Simulation summary

We ran r2SCAN on the (11-20) surface of SiO2 in P3_121 (α-quartz structure, 17.2 Å slab, relaxed in the 1×1 cell, a corrugated cut whose sides interlock by 1.41 Å, with O outermost on both sides, on one of the slab's two faces, for the O atom 0.79 Å below the outermost atom) (remark: may depend on the slab's thickness; the slab may have begun to change phase, so it may depend on the thickness; the clean faces are a reconstruction, which may need heat to form) and found that its vertical shift from the bulk lattice site (positive towards the vacuum) is -0.15 Å, its in-plane displacement from the bulk position is 0.89 Å, its Bader charge is -1.62 e and its minimum O-Si distance is 1.64 Å. We ran LAK on r²SCAN geometries on an In atom (neighbours O at 2.08, 2.17, 2.18, 2.24 and 2.26 Å; H at 1.96 Å; nearest metal In at 3.16 Å; 1.96 Å from the defect) at an O vacancy holding two H (charge +2; as one H on metal and a hydroxyl; the missing O was bonded to 4 In; nearest metals In at 2.1 Å, In at 2.3 Å, In at 2.3 Å, In at 2.6 Å and Ga at 3.5 Å) in amorphous 3:1:2 indium-gallium-zinc oxide (remark: such values missed their lab check, which had only other elements; a learned potential made the glass) and found that its nuclear quadrupole interaction constant C_Q(¹¹⁵In) is 209 MHz and its electric-field-gradient (EFG) asymmetry η is 0.41. When the reaction O-H* + SiH(NMe2)3 → O-SiH(NMe2)2* + HNMe2 (first ligand exchange) on Ge(100)-(2×1), with one OH and one H on each dimer, and every OH on the same side of the row (1.28 nm² cell) is calculated with transition-state theory on HSE06-D3(BJ)//r²SCAN+rVV10 (remark: r2SCAN+rVV10 missed its lab check on barriers), the log10 of the rate coefficient in s⁻¹ for crossing the barrier out of the adsorbed state at 100 °C is 2.3, the log10 of the rate coefficient in s⁻¹ for crossing the barrier out of the adsorbed state at 200 °C is 4.5, the log10 of the rate coefficient in s⁻¹ for crossing the barrier out of the adsorbed state at 300 °C is 5.9 and the log10 of the rate coefficient in s⁻¹ for crossing the barrier out of the adsorbed state at 400 °C is 6.8. We ran ωB97M-V/C-PCM//B3LYP-D4 on the breaking of the P–O linkage by H3PO4 in water for phosphosilicate glass modeled as the PO(OH)2-OPO(OH)2 cluster (3 further explicit waters, etchant at 1 mol/L, associative path) (remark: this method missed its lab check; the change with temperature is unreliable) and found that its log10 of the Eyring rate constant per bond (s⁻¹) at 80 °C and 1 M etchant is -2.4 and its log10 of the Eyring rate constant per bond (s⁻¹) at 160 °C and 1 M etchant is -1.2. When interstitial H near the interface of nitrided SiO2 on 4H-SiC(11-20) (0.2 Å into the 4H-SiC from interface 1, bonded to 1 N at charge +1, bonded to 1 Si at charge -1) is calculated with HISS (remark: one site in one model; one charge is only metastable; the same calculation in HSE06 missed its lab check), the thermodynamic charge-state transition energy (+1/0) measured from the valence band top of 4H-SiC is 4.46 eV. When (10-10) cleavage of ZnS in P6_3mc (wurtzite structure, cut between atomic planes 2.20 Å apart, with Zn and S outermost on both sides) is calculated with r2SCAN, the normal traction Tn at rigid opening δ = 1.4 Å is 5.51 GPa, the normal traction Tn at rigid opening δ = 1.9 Å is 2.79 GPa, the normal traction Tn at rigid opening δ = 2.6 Å is 1.08 GPa and the normal traction Tn at rigid opening δ = 3.6 Å is 0.24 GPa. We ran LAK on r²SCAN geometries on titanium-doped Si3Ge (P-4m2) containing 7.5×10²⁰ cm⁻³ of substitutional Ti_Ge (6.25% of that sublattice) (ordered alloy, periodic array of neutral dopants, at the undoped r2SCAN lattice, no spin-orbit coupling) (remark: not checked against measurements) and found that its center of the conduction-band Ti d level relative to the valence band edge is 1.47 eV, its onset of the Ti d band within the conduction band, measured from the valence band top is 0.89 eV, its E_top − E_VBM for the Ti d level in the conduction band is 2.63 eV, its electron filling of the titanium d level resonant with the conduction band is 0.0 % and its Ti-projected weight of the Ti d resonance in the conduction band is 57 %. We ran LAK on r²SCAN geometries on an O atom (bonded to 4 Zn; 2.69 Å from the defect) at an O vacancy (charge +2; the missing O was bonded to 4 Zn; nearest metals Zn at 1.9 Å, Zn at 2.0 Å, Zn at 2.1 Å, Zn at 2.9 Å and Zn at 3.3 Å) in amorphous oxide of In and Zn in the atomic ratio 1:5 (remark: such values missed their lab check; a learned potential made the glass) and found that its C_Q (e²qQ/h) of ¹⁷O is -1.78 MHz. We ran ωB97M-V//r²SCAN+rVV10 on the reaction SiH4(g) → SiH3* + H* (dissociative adsorption; SiH3 goes to the Ga atom and H to the Sb atom) at two bonded surface atoms (bare Ga and bare Sb) on clean (110)-oriented GaSb surface (1.58 nm² cell) (remark: not checked against measurements) and found that its adsorption energy before reaction, E(adsorbed) − E(separated) is -0.37 eV, its energy change on going from the separated reactants to the product is 0.18 eV and its reaction energy ΔE, separated reactants → product, at the most favorable site found is -0.55 eV. We ran PBE0-D3(BJ)/SMD//B3LYP-D4 on the aqueous cleavage of the Si-O bond of Si(OH)3-OH by water (helped by NH3) (3 further explicit waters, etchant at 1 mol/L, associative path) (remark: this method missed its lab check) and found that its relative free energy of the product complex (PC) at 25 °C, with the sum of the isolated reactants set to zero is 19.0 kJ/mol. When a Pd monomer on Ru(0001) is calculated with r²SCAN+rVV10 (remark: the program warned about an electronic state), the relative energy of the hcp site with respect to the fcc site is -0.102 eV. When the gas-phase reaction WF6 + Si(OH)(OSiH3)3 → W(OH)F5 + SiF(OSiH3)3 (second reactant: a molecular model of a lone silanol; surface modeled: silica) is calculated with ωB97M-V//ωB97X-D3(BJ), the Eckart tunneling coefficient of the highest-lying transition state at 100 °C is 1, the Eckart tunneling coefficient of the highest-lying transition state at 200 °C is 1, the Eckart tunneling coefficient of the highest-lying transition state at 300 °C is 1 and the Eckart tunneling coefficient of the highest-lying transition state at 400 °C is 1. When diffusion of B along the Cu(111)–Ru(0001) coincidence boundary (matched at 13:12 surface cells, rotated by 16.1°, Ru strained by -2.7% and -2.7%) is calculated with r2SCAN (remark: this method missed its lab check; an idealized interface), the B interstitial migration barrier along [-101] is 0.81 eV and the B interstitial migration barrier along [1-21] is 0.81 eV. We ran r²SCAN on r²SCAN+rVV10 geometries on a C atom (bonded to 3 H and C; one of 2 alike) of intact adsorbed HNEt2 on (2×2) phase of fcc-site O on Ir(111) at 1/4 ML coverage (coverage 0.98 per nm²) and found that its Q_Bader of C (ground state) is 0.04 e, its Bader atomic charge q(C) in the core-hole final state, hole charge counted is -1.10 e, its extra electrons in the adsorbate's Bader volumes with the core hole relative to the ground state (overestimate of charge transfer) is 0.29 and its CLS_max − CLS_min for C 1s over like atoms (initial state) is 0.27 eV. When the aqueous cleavage of the Ge-Ge bond of Ge(OGeH3)(GeH3)2-GeH3 (a cluster model of germanium under its native oxide) by water (3 further explicit waters, in pure water, associative path) is calculated with PBE0-D3(BJ)/SMD//B3LYP-D4 (remark: this method missed its lab check; ωB97M-V's barriers for Ge and SiGe are far above those from measured etch rates), the ΔG‡(25 °C, largest rise from reactants or any earlier minimum) is 139.0 kJ/mol and the decadic logarithm of the Eyring–Polanyi rate per bond in s⁻¹ at 25 °C in neat water is -11.6. When an In atom (bonded to 5 O; to 6 O without the defect; 2.59 Å from the defect) at an O vacancy with one H 3.6 Å away (charge -1; as H on metal; the missing O was bonded to 3 In and 1 Ga; the metals nearest to the vacant site are Ga at 1.3 Å, In at 1.7 Å, In at 2.6 Å, In at 2.6 Å and In at 3.7 Å) in amorphous oxide of In and Ga in the atomic ratio 3:1 is calculated with r2SCAN (remark: not checked against measurements; a learned potential made the glass; metals trap two of the electrons, and in HSE06 such forms are almost never as stable as charge +1; without the cell's charged background, about 0.2 eV higher per unit of positive charge; with the core hole its sign may differ), the initial-state In 1s core-level binding energy shift relative to the In average in the defect-free film is 0.15 eV and the initial-state In 1s core-level binding energy shift relative to the same atom in the defect-free structure is 0.07 eV. We ran r²SCAN ΔSCF on r²SCAN+rVV10 geometries on an I atom (in I3Ti; bonded to Ti, and to 3 Mo of the surface; one of 3 alike) of reacted TiI4 (split into I3Ti (on Mo) and I (on Mo)) on clean Mo(110) (coverage 0.89 per nm²) (remark: not checked against measurements; other products may be lower) and found that its core-level I 3d5/2 binding-energy shift (relative to I bonded to Ti in gaseous titanium tetraiodide, after adding the adsorbate-free surface's work function) is -1.01 eV, its initial-state part of the I 3d5/2 shift (relative to I bonded to Ti in gaseous titanium tetraiodide, after adding the adsorbate-free surface's work function) is 1.30 eV and its final-state (screening) part of the I 3d5/2 shift (relative to I bonded to Ti in gaseous titanium tetraiodide, after adding the adsorbate-free surface's work function) is -2.31 eV. When a vacancy of O next to a vacancy of Si in ZrSiO4 in I41/amd (charge -1, spin 1/2, about C1 symmetry, nucleus: Si with 4 O at 1.62 to 1.63 Å, 3.74 Å from the atom with the most spin) is calculated with r²SCAN on HSE06 geometries (remark: this charge is never the stable one), the Voronoi spin population of the atom is 0.010 electrons. We ran ωB97M-V/C-PCM//B3LYP-D4 on the aqueous cleavage of the Si-O bond of Si(GeH3)3-OH (a cluster model of SiGe) by water (helped by H3PO4) (3 further explicit waters, etchant at 1 mol/L, associative path) (remark: this method missed its lab check; the change with temperature is unreliable) and found that its log10 of the Eyring rate constant per bond (s⁻¹) at 80 °C and 1 M etchant is -1.9 and its log10 of the Eyring rate constant per bond (s⁻¹) at 160 °C and 1 M etchant is -1.1. We ran HISS on V(Al)–S(N) in wurtzite AlN (net spin 2 μB at charge 0 and 1 μB at charge -1, in a metastable form at charge -1) (remark: from an extrapolated curve; such barriers missed their lab check, and real ones can be far lower) and found that its classical hole-capture energy barrier from the crossing of the configuration-coordinate curves, initial charge -1 is 0.93 eV. When an O atom (bonded to 3 In and 1 Zn; 3.36 Å from the defect) at an O vacancy (charge 0; the missing O was bonded to 3 In; nearest metals In at 2.0 Å, In at 2.3 Å, In at 2.6 Å, Zn at 3.2 Å and Zn at 3.3 Å) in amorphous In-Zn oxide (In:Zn = 1:1) is calculated with r2SCAN (remark: such values missed their lab check; a learned potential made the glass; it may ionize in a larger cell), the C_Q (e²qQ/h) of ¹⁷O is 1.63 MHz and the electric-field-gradient (EFG) asymmetry η is 0.18. We ran r²SCAN+rVV10 on orthorhombic antipolar HfO2 (space group No. 61, Pbca) containing barium on 6.25% of its cation sites and charge-balancing oxygen vacancies on 3.12% of its O sites (clamped to the polar phase's (001) plane at 0% biaxial strain, in its own lowest orientation, one quasi-random Hf30Ba2O62 cell) and found that its mean Ba charge state from Bader partitioning, positive for electron loss is 1.54 e, its mean Hf charge state from Bader partitioning, positive for electron loss is 2.72 e and its mean O charge state from Bader partitioning, positive for electron loss is -1.36 e. When an O vacancy holding one H (charge 0; as H on metal; the missing O was bonded to 1 In and 2 Ga; nearest metals Ga at 1.8 Å, Ga at 2.2 Å, In at 2.2 Å, Ga at 2.9 Å and Ga at 3.3 Å) in amorphous oxide of In and Ga in the atomic ratio 1:5 is calculated with LAK on r²SCAN geometries (remark: not checked against measurements; a learned potential made the glass; it may ionize in a larger cell; this form is never the stable one in HSE06), the overall ESR hyperfine broadening from In, Ga and H nuclei (standard deviation σ) is 120.0 mT, the rms EPR linewidth ΔB_rms (whole pattern, In, Ga and H hyperfine structure, top-contributing nucleus left out) is 21.0 mT and the spin PR (fraction of the ~180-atom supercell) is 0.027. We ran r²SCAN ΔSCF on a Cu(Al) center in cubic AlAs (charge -2, atom: Al with 4 As at 2.41 to 2.48 Å, 4.0 Å from the defect) (remark: such values missed their lab check, which had only other elements; one k-point can split like atoms by about 0.3 eV) and found that its Al 2p binding energy shift with respect to the pristine bulk is -0.75 eV, its Al 2p BE shift due to initial-state effects, relative to the perfect lattice is -0.73 eV and its final-state contribution to the Al 2p core-level shift relative to the perfect crystal is -0.02 eV. We ran harmonic transition-state theory on RPBE//rev-vdW-DF2 on *N2O → *NO + *N on CO*-precovered Rh(111), 9.9 CO* nm⁻² (1.01 nm² cell) (remark: the barrier may be too high, as the path starts above the reactants' lowest state; the barrier may be too low, as DFT didn't follow the whole path; an earlier saddle may be higher) and found that its log₁₀(k_−1/s⁻¹), reverse step, per site with θ = 1 for each reacting adsorbate, T = 300 °C is 3.6 and its log10 of the reactive sticking probability at 300 °C, assuming no blocking by the layer is -14.4. When the aqueous oxidation of the Si-C bond of Si(OH)F2-CH3 (a cluster model of a low-k organosilicate) by peracetic acid (3 further explicit waters, etchant at 1 mol/L, multistep oxidation) is calculated with ωB97M-V/C-PCM//B3LYP-D4 (remark: this method missed its lab check), the ΔG(separated reactants → reactant complex) at 25 °C is 25.6 kJ/mol, the Gibbs energy of the first transition state relative to the separated reactants (2 Si-O bonds form and 3 H transfers, 25 °C) is 105.0 kJ/mol, the ΔG of the adduct intermediate with respect to the separate reactants at 25 °C is 60.0 kJ/mol and the relative free energy of the product complex (PC) at 25 °C, with the sum of the isolated reactants set to zero is -311.8 kJ/mol. When Sr-site-substituted SrTiO3 in the perovskite structure (6 Pb per 8 f.u.) (one quasi-random cell, stress-free, space group P4mm) is calculated with r²SCAN+rVV10 (remark: not checked against measurements), the O character of the VBM is 0.66, the Pb character of the VBM is 0.33 and the fractional contribution of titanium to the conduction band edge is 0.97. When a Ni atom (in C3NiO3; bonded to 3 C, and to O of the surface) of the adsorbed product of the step Ni(CO)4 → Ni(CO)3* + CO on hydroxylated monoclinic HfO2(-111), with 2.3 terminal OH and 2.3 bridging OH per nm² (coverage 0.76 per nm²) is calculated with PBEsol ΔSCF on r²SCAN+rVV10 geometries (remark: not checked against measurements; the product may have lower forms; less sure for a transition metal in a compound), the XPS chemical shift of Ni 2p3/2 vs. Ni bonded to 4 C in Ni(CO)4(g) is -2.02 eV. We ran r2SCAN on an O atom (bonded to 3 Ga; 2.86 Å from the defect) at an O vacancy (charge 0; the missing O was bonded to 3 Ga; nearest metals Ga at 1.4 Å, Ga at 1.5 Å, Ga at 2.8 Å, Ga at 3.2 Å and Ga at 3.3 Å) in amorphous Ga2O3 (remark: not checked against measurements; a learned potential made the glass; with the core hole its sign may differ) and found that its initial-state O 1s core-level binding energy shift relative to the O average in the defect-free film is 0.24 eV and its initial-state O 1s core-level binding energy shift relative to the same atom in the defect-free structure is 0.07 eV. When gaseous Fe(C4H6)(CO)2 (name: (butadiene)dicarbonyliron) is calculated with G0W0@ωB97X-D3(BJ)//ωB97X-D3(BJ) (remark: not checked against measurements; a ground state's spin is unsure), the IE of occupied level 7, numbered from the top with degenerate levels merged is 9.3 eV, the IE of occupied level 8, numbered from the top with degenerate levels merged is 9.7 eV, the IE of occupied level 9, numbered from the top with degenerate levels merged is 10.4 eV, the IE of occupied level 10, numbered from the top with degenerate levels merged is 11.7 eV, the IE of occupied level 11, numbered from the top with degenerate levels merged is 11.8 eV and the IE of occupied level 12, numbered from the top with degenerate levels merged is 13.1 eV. When the reaction Si2Cl6* → 2 SiCl3* on Ni/Si-terminated NiSi(111) precovered with 1.9 acac per nm² (1.54 nm² cell, acac: acetylacetonate) is calculated with RPBE//rev-vdW-DF2 (remark: DFT didn't follow the whole path; the clean surface's cell may differ in width; the clean surface's value is doubtful; further bonds break past the saddle; it binds differently on the clean surface), the difference in gas-referenced transition-state energy between the covered and clean surfaces (covered − clean) is 1.64 eV. We ran binary-encounter-Bethe (BEB) theory on G0W0 levels//ωB97X-D3(BJ) on gaseous C4H2 (name: butadiyne) (remark: not checked against measurements) and found that its Maxwellian-averaged ionization rate coefficient at an electron temperature of 2 eV is 2.3e-16 m³/s, its Maxwellian-averaged ionization rate coefficient at an electron temperature of 3 eV is 1.8e-15 m³/s, its Maxwellian-averaged ionization rate coefficient at an electron temperature of 5 eV is 1.2e-14 m³/s and its Maxwellian-averaged ionization rate coefficient at an electron temperature of 10 eV is 5.9e-14 m³/s.